First-principles data

With transition-state theory with Eckart tunneling on r2SCAN-D4//ωB97X-D3(BJ), we obtain for the gas-phase protolysis WOF4 + HBr → WOBrF3 + HF (remark: the same calculation in ωB97M-V missed its lab check on rates) a log10 of the high-pressure-limit rate constant (cm³ molecule⁻¹ s⁻¹) at 100 °C of -18.8, a log10 of the high-pressure-limit rate constant (cm³ molecule⁻¹ s⁻¹) at 200 °C of -17.6, a log10 of the high-pressure-limit rate constant (cm³ molecule⁻¹ s⁻¹) at 300 °C of -16.8 and a log10 of the high-pressure-limit rate constant (cm³ molecule⁻¹ s⁻¹) at 400 °C of -16.2.